Computed values

PBEsol predicts that PbSn₃La₄O₄ (I4mm, No. 107) has a bulk modulus of 65 GPa. PET-MAD-S 1.6 (machine-learned potential) gives AlInB₂Sb₂P₂ (Pmm2, No. 25) a volume of 20.0 Å³ per atom. r2SCAN gives IrTi₆Sb (Pm3̄, No. 200) a density of states within about 0.4 eV of the Fermi level of 1.129 states/eV per atom, a highest zone-centre vibration of the computed cell of 325.8 cm⁻¹ and an energy of mixing from Ti3Ir and Ti3Sb in the Pm-3n structure of 0.905 meV/atom. HSE06 gives ZnFe₂Y₃ (P4/mmm, No. 123) a computed band gap of 0.00 eV. LDA predicts that KAg2PO4 (I-42m) has a hole mass (harmonic mean over directions) of 1.203 m_e. LDA predicts that CaPb₂AsBr₂Cl (P4/mmm, No. 123) has a volume of 29.5 Å³ per atom. v2-sregTM gives Li₂B₂STe₂Se (C2, No. 5) an electron effective mass of 0.43 electron masses. PET-OMat-S (machine-learned potential) gives AuSrGe (P6̄m2, No. 187) (remark: without LO-TO splitting) a highest zone-center phonon of 180 cm⁻¹.